{"formula": "Ba2Bi2O5", "sg": "P2_1/c", "xc": "HSE", "computed band gap [eV]": 2.93}
{"formula": "Hf2TiO6", "sg": "P4_2/mnm", "xc": "r²SCAN", "average volume per atom [Å3/atom]": 11.8}